First-principles data

At the PBEsol level, the band of the bend of OH bonded to Si (mixed with the Si-O stretch of OH bonded to Si; motion of the slab's own bonds; one mode per cell) at the reacting site after the step O-H* + SiHCl3 → O-SiHCl2* + HCl on amorphous SiO₂ surface with 4.1 OH groups per nm² (in-plane cell area of 1.5 nm²) (remark: such values missed their lab check in r2SCAN+rVV10; one small patch, and a learned potential made the glass; the product may have lower forms) shows a harmonic wavenumber of 892 cm-1. According to rev-vdW-DF2, the band of the antisymmetric stretch of H bonded to two B (the higher in wavenumber of 2 such; one mode per cell) at the reacting site after the step Si-H* + B2H6 → Si-B2H5* + H2 on 2×1-reconstructed (100) face of silicon with one hydrogen atom chemisorbed on every dimer atom (in-plane cell area of 1.2 nm²) (remark: the product may have lower forms) has a harmonic wavenumber of 1763 cm-1. According to r2SCAN+rVV10, the band of the N-H stretch of hydrogen-bonded NH2 bonded to Si (the higher in wavenumber of 2 such; one mode per cell) at the reacting site after the step N-HfCl(NH2)2* + NH3 → N-Hf(NH2)3* + HCl (earlier: HfCl4 binds at N-H and loses Cl as HCl, then NH3 replaces the grafted group's Cl with NH2, releasing HCl (twice)) on (0001) surface of β-Si₃N₄ bearing 6.0 NH₂ and 6.0 NH per square nanometer (in-plane cell area of 1.5 nm²) (remark: such values missed their lab check in r2SCAN+rVV10; the product may have lower forms) has a harmonic wavenumber of 3338 cm-1 and a harmonic wavenumber with D in place of H of 2426 cm-1.